According to r2SCAN ΔSCF on r2SCAN+rVV10 geometries, a C atom (in C2H6N; bonded to 3 H and N; one of 2 alike) of the adsorbed product of the step Hf(NMe2)4 → Hf(NMe2)3* + NMe2* on clean Rh(111) (coverage 1.01 × 10¹⁴ cm⁻²) (remark: not checked against measurements; the product may have lower forms) has a core-level C 1s binding-energy shift (relative to C bonded to 3 H and N in gaseous Hf(NMe2)4, a mean over 8 such atoms, after adding the adsorbate-free surface's work function) of -0.61 eV, an initial-state part of the C 1s shift (relative to C bonded to 3 H and N in gaseous Hf(NMe2)4, a mean over 8 such atoms, after adding the adsorbate-free surface's work function) of 1.87 eV and a final-state (screening) part of the C 1s shift (relative to C bonded to 3 H and N in gaseous Hf(NMe2)4, a mean over 8 such atoms, after adding the adsorbate-free surface's work function) of -2.48 eV.

At the PBEsol ΔSCF on r2SCAN+rVV10 geometries level, a C atom (in C6H14N; bonded to H, N and 2 C; one of 2 alike) of the adsorbed product of the step Ge-H* + SiH3(NiPr2) → Ge-NiPr2* + SiH4 on Ge(100)-(2×1) with the dangling bond of every dimer atom saturated by one H (coverage 0.78 × 10¹⁴ cm⁻²) (remark: not checked against measurements; the product may have lower forms) shows a core-level C 1s binding-energy shift (relative to C bonded to H, N and 2 C in gaseous SiH3(NiPr2)) of -1.23 eV.

At the r2SCAN ΔSCF level, the phosphorus-silicon pair (P_C–Si_C) in 4H-silicon carbide (space group P63mc, No. 186) (4H polytype, charge +1, on the C site with 4 Si at 1.88 to 1.90 Å and the C site with 4 Si at 1.89 Å, atom: C with 4 Si at 1.87 to 1.91 Å, 3.1 Å from the defect) (remark: such values missed their lab check) shows a C 1s XPS chemical shift vs. the equivalent site in the defect-free crystal of 0.47 eV, a C 1s core-level binding energy shift relative to the average over C sites in the perfect crystal of 0.50 eV, a C 1s BE shift due to initial-state effects, relative to the same lattice site in the pristine bulk of 0.52 eV and a final-state relaxation contribution to the C 1s BE shift from the perfect-lattice value at the same site of -0.05 eV.

According to PBEsol ΔSCF on r2SCAN+rVV10 geometries, a C atom (bonded to 2 H, N and C; C-N 1.46 Å, C-C 1.53 Å; one of 2 alike) of intact adsorbed Hf(NEt2)4 on bare Mo(110) (coverage 0.65 per nm²) (remark: not checked against measurements; the hole is probably overscreened in this small cell; a charge-transfer final state, so the main line may lie higher) has a core-level C 1s binding-energy shift (relative to C bonded to 2 H, N and C in gaseous Hf(NEt2)4, a mean over 8 such atoms, after adding the adsorbate-free surface's work function) of 0.19 eV.

At the r2SCAN ΔSCF on r2SCAN+rVV10 geometries level, a C atom (in C11H25HfN3; bonded to H, 2 C and Hf; one of 5 alike) of reacted HfCp(NMe2)3 (turned into C11H25HfN3 (with H2 from the slab, on O)) on hydroxylated β-Ga2O3(010), with 5.8 terminal OH and 5.8 bridging OH per nm² (coverage 0.73 per nm²) (remark: not checked against measurements; other products may be lower) shows a shift in carbon 1s binding energy from that of carbon bonded to H, 2 C and Hf in gaseous cyclopentadienyltris(dimethylamido)hafnium of 0.05 eV, an initial-state part of the C 1s shift (relative to C bonded to H, 2 C and Hf in gaseous HfCp(NMe2)3) of 0.85 eV and a final-state effect on the C 1s binding-energy shift with respect to C bonded to H, 2 C and Hf in gaseous cyclopentadienyltris(dimethylamido)hafnium of -0.80 eV.

According to HSE06 ΔSCF on r2SCAN+rVV10 geometries, a C atom (in C8H21N2Sn; bonded to 3 H and N; one of 4 alike) of the adsorbed product of the step O-H* + Sn(tBu)(NMe2)3 → O-Sn(tBu)(NMe2)2* + HNMe2 on α-cristobalite SiO2(101) with 4.9 single silanols per nm² (coverage 0.61 per nm²) (remark: not checked against measurements; the product may have lower forms) has a core-level C 1s binding-energy shift (relative to C bonded to 3 H and N in gaseous Sn(tBu)(NMe2)3) of 0.55 eV.

According to RPBE ΔSCF on r2SCAN+rVV10 geometries, a C atom (bonded to O and 2 C, and to Pt of the surface) of intact adsorbed acetylacetone (enol) on bare Pt(111) (coverage 0.94 per nm²) (remark: not checked against measurements) has a core-level C 1s binding-energy shift (relative to C bonded to O and 2 C in gaseous Hacac, 1.25, 1.43 and 1.50 Å from its heavy neighbours, after adding the adsorbate-free surface's work function) of -1.78 eV.

At the HSE06 ΔSCF on r2SCAN+rVV10 geometries level, a C atom (in a molecule with no bond to the surface; bonded to H, 2 C and Ru; C-C 1.42 to 1.43 Å, C-Ru 2.19 Å; one of 2 alike) of intact adsorbed tricarbonyl(1,3-cyclohexadiene)ruthenium on amorphous Al2O3 bearing 7.2 OH groups per square nanometer (coverage 0.90 × 10¹⁴ cm⁻²) (remark: not checked against measurements; one small patch, and a learned potential made the glass; the surface is metastable, as it has a lower form) shows a core-level C 1s binding-energy shift (relative to C bonded to H, 2 C and Ru in gaseous Ru(chd)(CO)3, C-C 1.41 to 1.43 Å, C-Ru 2.19 Å) of -0.21 eV.

According to HSE06 ΔSCF on r2SCAN+rVV10 geometries, a C atom (bonded to H and 2 C; one of 3 alike) of intact adsorbed pyridine on pristine (001) facet of m-HfO2 (coverage 0.95 × 10¹⁴ cm⁻²) (remark: not checked against measurements; the surface is metastable, as it has a lower form; a bond of the surface opens) has a ΔBE(C 1s) relative to C bonded to H and 2 C in gas-phase pyridine, 3-atom average of 0.35 eV.

According to all-electron r2SCAN ΔSCF on r2SCAN+rVV10 geometries, a C atom (bonded to 3 H and C; one of 4 alike) of gaseous neopentane (isolated molecule) has an E_B(C 1s) − E_B(C 1s of C bonded to 4 H in gas-phase CH4) of -0.57 eV.

At the PBEsol ΔSCF on r2SCAN+rVV10 geometries level, a C atom (in C13H17HfO; bonded to 3 H and O) of reacted Hf(MeCp)2Me(OMe) (split into C13H17HfO (on O) and CH3 (on Ru)) on (2×2)-O/Ru(0001) (0.25 ML, hcp hollow) (coverage 0.57 × 10¹⁴ cm⁻²) (remark: not checked against measurements; other products may be lower) shows a core-level C 1s binding-energy shift (relative to C bonded to 3 H and O in gaseous Hf(MeCp)2Me(OMe), after adding the adsorbate-free surface's work function) of -0.54 eV.

According to HSE06 ΔSCF on r2SCAN+rVV10 geometries, a C atom (in C5H5Ni; bonded to H and 2 C; one of 3 alike) of the adsorbed product of the step N-H* + NiCp2 → N-Ni(C5H5)* + CpH on β-Si3N4 (0001) facet functionalized with NH2 at 6.0/nm² and NH at 6.0/nm² (coverage 0.67 × 10¹⁴ cm⁻²) (remark: not checked against measurements; the product may have lower forms) has an E_B(C 1s) − E_B(C 1s of C bonded to 4 H in gas-phase CH4) of -3.64 eV.

According to r2SCAN ΔSCF on r2SCAN+rVV10 geometries, a C atom (bonded to 3 H and F) of intact adsorbed CH3F on bare C54-TiSi2(001) (coverage 0.64 per nm²) (remark: not checked against measurements; the thin slab distorts; the surface is metastable, as it has a lower form) has a vacuum-referenced C 1s BE shift (adsorbate-free substrate's work function added) from the gas-phase CH3F value for C with bonds to 3 H and F of -2.24 eV, an initial-state part of the C 1s shift (relative to C bonded to 3 H and F in gaseous CH3F, after adding the adsorbate-free surface's work function) of 1.06 eV and a final-state (screening) part of the C 1s shift (relative to C bonded to 3 H and F in gaseous CH3F, after adding the adsorbate-free surface's work function) of -3.30 eV.

According to PBEsol ΔSCF on r2SCAN+rVV10 geometries, a C atom (bonded to H and 2 C; one of 4 alike) of intact adsorbed benzotriazole on bare NiAl (110) substrate (coverage 1.08 × 10¹⁴ cm⁻²) (remark: not checked against measurements) has a core-level C 1s binding-energy shift (relative to C bonded to H and 2 C in gaseous benzotriazole, a mean over 4 such atoms, after adding the adsorbate-free surface's work function) of -1.32 eV.

At the r2SCAN ΔSCF on r2SCAN+rVV10 geometries level, a C atom (in C6H19N3OTa; bonded to 3 H and N; one of 6 alike) of the adsorbed product of the step O-Ta(NMe2)4* + H2O → O-Ta(NMe2)3(OH)* + HNMe2 (earlier: Ta(NMe2)5 binds at O-H and loses NMe2 as HNMe2) on La2O3(0001) (hexagonal, hydroxylated, 10.0 OH/nm²) (coverage 0.83 × 10¹⁴ cm⁻²) (remark: not checked against measurements; one of several forms of this termination; the surface is metastable, as it has a lower form; the product may have lower forms; a little less sure, as it converged slowly) shows a C 1s core-level shift referenced to C with 3 H neighbours and one N neighbour in Ta(NMe2)5 vapour of -1.47 eV and a final-state (screening) part of the C 1s shift (relative to C bonded to 3 H and N in gaseous Ta(NMe2)5) of -0.75 eV.

According to HSE06 ΔSCF, a C atom (bonded to 1 H at 1.11 Å and 3 Si at 1.88 to 1.91 Å; bonded to the added H; 0.6 Å into the 4H-SiC from the interface at the Si face (0001) of 4H-SiC) at Al on Si's site with added H (charge 0; 1.5 Å into the 4H-SiC from the interface at the Si face (0001) of 4H-SiC) in a stack of 4H-SiC substrate with its polar faces covered by nitrided SiO2 (remark: atoms' shifts narrowly missed their lab check; one small model of the interface) has a C 1s core-level shift relative to the mean binding energy inside defect-free 4H-SiC of 0.68 eV.

According to r2SCAN ΔSCF on r2SCAN+rVV10 geometries, a C atom (bonded to 2 H and 2 C) of intact adsorbed EtCOOH on Ir(111), with a quarter layer of O in fcc hollows (2×2) (coverage 0.98 per nm²) (remark: not checked against measurements; at best metastable, as a reacted form is lower; the hole is probably overscreened in this small cell) has a core-level C 1s binding-energy shift (relative to C bonded to 2 H and 2 C in gaseous EtCOOH, after adding the adsorbate-free surface's work function) of -0.35 eV and a final-state (screening) part of the C 1s shift (relative to C bonded to 2 H and 2 C in gaseous EtCOOH, after adding the adsorbate-free surface's work function) of -1.53 eV.

According to HSE06 ΔSCF on r2SCAN+rVV10 geometries, a C atom (in C8H25HfN4; bonded to 3 H and N; one of 8 alike) of reacted Hf(NMe2)4 (turned into C8H25HfN4 (with H from the slab, on O and Ti)) on hydroxylated anatase TiO2(001), with 4.7 terminal OH per nm² (coverage 0.78 per nm²) (remark: not checked against measurements; the real surface's full reconstruction is left out; other products may be lower) has a carbon 1s core-electron binding-energy shift relative to C bonded to 3 H and N in gaseous Hf(NMe2)4, averaged over 8 such atoms of -0.24 eV.

At the HSE06 ΔSCF on r2SCAN geometries level, the carbon-carbon pair (C_N–C_N) in sinoite (disilicon dinitride oxide) (charge +2, atom: C with 1 C at 1.42 Å and 3 Si at 1.88 to 1.94 Å, part of the defect) (remark: such values missed their lab check) shows a C 1s XPS chemical shift vs. C on the N site (q = -1) of 5.54 eV.

According to PBEsol ΔSCF on r2SCAN+rVV10 geometries, a C atom (in C9H21O3Ti; bonded to H, O and 2 C; one of 3 alike) of the adsorbed product of the step O-H* + Ti(OiPr)4 → O-Ti(OiPr)3* + iPrOH on ZnO(10-10) (wurtzite), hydroxylated, with 3.0 terminal OH/nm², 3.0 bridging OH/nm² and 3.0 H2O/nm² (coverage 0.75 × 10¹⁴ cm⁻²) (remark: not checked against measurements; the product may have lower forms) has a core-level C 1s binding-energy shift (relative to C bonded to H, O and 2 C in gaseous Ti(OiPr)4) of -0.69 eV.

According to HSE06 ΔSCF on r2SCAN+rVV10 geometries, a C atom (in C13H17HfO; bonded to 3 H and C; 3.8 Å above the adsorbate-free surface's top heavy atom) of the adsorbed product of the step Si-H* + Hf(MeCp)2Me(OMe) → Si-Hf(MeCp)2(OMe)* + CH4 on Si(100)-(2×1) with the dangling bond of every dimer atom saturated by one H (coverage 0.85 × 10¹⁴ cm⁻²) (remark: not checked against measurements; the product may have lower forms) has a core-level C 1s binding-energy shift (relative to C bonded to 3 H and C in gaseous Hf(MeCp)2Me(OMe)) of -0.34 eV.

At the r2SCAN ΔSCF on r2SCAN+rVV10 geometries level, a C atom (in C5H5; bonded to H and 2 C, and to W of the surface; C-C 1.47 to 1.49 Å, C-surface W 2.13 Å; one of 2 alike) of the adsorbed product of the step CoCp2 → Co(C5H5)* + C5H5* on bare W(110) (coverage 0.88 per nm²) (remark: not checked against measurements; the product may have lower forms) shows a XPS chemical shift of C 1s vs. C bonded to 4 H in CH4(g) (adsorbate-free surface work function added) of -2.27 eV, a carbon 1s chemical shift (initial-state part, relative to carbon bonded to 4 H in CH4 vapour, after adding the work function of the surface without adsorbates) of 1.93 eV and a final-state (FS) term of the C 1s CLS (ref. C bound to 4 H in CH4 gas, adsorbate-free surface WF added) of -4.20 eV.

At the PBEsol ΔSCF on r2SCAN+rVV10 geometries level, a C atom (bonded to 3 H and C; one of 4 alike) of intact adsorbed Hf(NEtMe)4 on ZrO2(-111) (monoclinic, hydroxylated, bridging OH at 4.5 nm⁻²) (coverage 0.75 × 10¹⁴ cm⁻²) (remark: not checked against measurements; at best metastable, as a reacted form is lower; a bond of the surface opens) shows a carbon 1s core-electron binding energy shift (ΔCEBE) from the C site with 3 H and one C as bonded neighbours in an isolated TEMAH molecule of -0.69 eV.

According to r2SCAN ΔSCF on r2SCAN+rVV10 geometries, a C atom (bonded to O and 2 C, and to As of the surface) of intact adsorbed hexafluoroacetylacetone (enol) on bare GaAs (110) substrate (coverage 0.74 × 10¹⁴ cm⁻²) (remark: not checked against measurements) has a change in carbon 1s binding energy from that of carbon bonded to O and 2 C in gaseous hexafluoroacetylacetone at heavy-atom distances of 1.31, 1.36 and 1.52 Å of -2.76 eV, an initial-state part of the C 1s shift (relative to C bonded to O and 2 C in gaseous Hhfac, 1.31, 1.36 and 1.52 Å from its heavy neighbours) of -0.48 eV and a final-state (screening) part of the C 1s shift (relative to C bonded to O and 2 C in gaseous Hhfac, 1.31, 1.36 and 1.52 Å from its heavy neighbours) of -2.28 eV.